Q: What does HSE06 give for GaSc3N4 (No. 215)?
A: The calculated smallest direct gap is 3.228 eV.